Simulation summary

Task: estimate the PBEsol on r2SCAN geometries result for cadmium on the copper sublattice at the γ_us configuration for (111) slip by 1/6[11-2] in copper in Fm-3m, #225 (remark: not checked against measurements).
Answer: ΔE_seg (site adjacent to the fault plane, nearest position, negative = segregation favored) -0.102 eV

Task: estimate the HSE06 on r2SCAN geometries result for a Ga atom (bonded to 5 O; 3.90 Å from the defect) at an O vacancy (charge +2; the missing O was bonded to 2 In and 2 Zn; nearest metals In at 2.4 Å, Zn at 2.4 Å, Zn at 2.5 Å, In at 2.7 Å and Ga at 3.4 Å) in low-density amorphous structure of InGaZnO4 at 5.24 grams per cubic centimetre (remark: such values missed their lab check; a learned potential made the glass).
Answer: C_Q (e²qQ/h) of ⁷¹Ga -9.7 MHz

Q: What does PBEsol give for perovskite-type SrTiO3 in which lanthanum replaces 1 of the strontium atoms and aluminum replaces 1 of the titanium atoms in 4 formula units (lowest arrangement found, (111) film clamped to the lattice of SrRuO3, space group P1, pseudocubic axes a ≤ b ≤ c) (remark: the same calculation in r2SCAN+rVV10 missed its lab check; functionals disagree on how polar it is; for one orientation of the dopants; the cell is polar, so this may be a frozen ferroelectric's response; r2SCAN+rVV10 missed a lab check of how strain shifts anatase's soft mode; omits the quantum motion that keeps real SrTiO3 non-polar)?
A: The soft phonon frequency for polarization along a is 62 1/cm, the soft-mode frequency (E ∥ b) is 62 1/cm, the soft-mode frequency along the c axis is 134 1/cm, the Δε_soft/ε_ion along a is 0.16, the relative contribution of the soft mode to the lattice dielectric constant along b is 0.12 and the ratio of the soft-mode dielectric strength to the ionic permittivity along c is 0.26.

Q: What does ωB97M-V//ωB97X-D3(BJ) give for the gas-phase dissociation LaCl2(OMe)⁺ → LaCl2⁺ + OCH3 (remark: not checked against measurements)?
A: The dissociation energy at 0 K is 1.50 eV.

Task: estimate the r2SCAN result for Zn_Si in 3C-silicon carbide in F-43m, #216 (charge-neutral, N↑ − N↓ = 2) (remark: rough, as its spin state depends on the k-points).
Answer: d_NN(Zn–C) 1.97 Å, Zn–C stretching force constant for the nearest C atom 9.0 eV/Å², d(Zn–C) for the 2nd–4th nearest C atoms 2.07 Å and k_stretch(Zn–C) for the 2nd–4th closest C atoms to Zn 2.2 eV/Å²

Task: estimate the rev-vdW-DF2//r2SCAN+rVV10 result for the reaction HF(g) → HF(surface, split or whole) on HF/In2O3(111) (bixbyite phase, coverage 5.1 nm⁻², clean starting surface) (cell area 1.78 nm²) (remark: not checked against measurements; a rebuilt layer, which a real surface needn't reach).
Answer: average reaction energy from zero to this coverage -1.29 eV and mean energy change of the reaction on going from 3.4 nm⁻² to this coverage -1.04 eV

Task: estimate the r2SCAN result for AlN (wurtzite) ((0001) film strained biaxially by +2%, single-domain switching through the nonpolar layered hexagonal structure) (remark: the same calculation in r2SCAN+rVV10 missed its lab check; real films switch at far lower fields).
Answer: intrinsic coercive field from the maximum slope of the switching path, forward 30.9 MV/cm and homogeneous-switching coercive field from the path's steepest slope, backward 30.6 MV/cm

Q: What does transition-state theory on RPBE//r2SCAN+rVV10 give for the etch step HF(g) → F (on 1 Ir) + H (on 1 O) (HF splitting its H-F bond, starting over Ir and O) on Ir(111), with a quarter layer of O in fcc hollows (2×2) (cell area 1.02 nm²) (remark: not checked against measurements)?
A: The log10 of the rate per empty site in s⁻¹ for gas-phase reactant at 1 Torr crossing the barrier at 25 °C is -2.3, the log10 of the rate per empty site in s⁻¹ for gas-phase reactant at 1 Torr crossing the barrier at 250 °C is -0.2 and the log10 of the rate per empty site in s⁻¹ for gas-phase reactant at 1 Torr crossing the barrier at 600 °C is 0.9.